Ga4As3Sb by HSE with spin-orbit coupling, exact exchange interpolated by composition => height of the lowest side valley (X or L) 0.409 eV
InAs at −1.5% strain by HSE with spin-orbit coupling, exact exchange interpolated by composition => height of the lowest side valley (X or L) 1.12 eV
AlIn3Sb4 at +1.4% strain by HSE with spin-orbit coupling, exact exchange interpolated by composition => height of the lowest side valley (X or L) 0.407 eV
In4As3P at +0.4% strain by HSE with spin-orbit coupling, exact exchange interpolated by composition => height of the lowest side valley (X or L) 1.09 eV
InSb strained by −0.4% by HSE with spin-orbit coupling, exact exchange interpolated by composition => height of the lowest side valley (X or L) 0.682 eV
GaSb system by HSE with spin-orbit coupling, exact exchange interpolated by composition => height of the lowest side valley (X or L) 0.167 eV
Ga3InAs4 strained by +1.35% by HSE with spin-orbit coupling, exact exchange interpolated by composition => height of the lowest side valley (X or L) 0.586 eV
GaIn3Sb4 strained by −0.3% by HSE with spin-orbit coupling, exact exchange interpolated by composition => height of the lowest side valley (X or L) 0.259 eV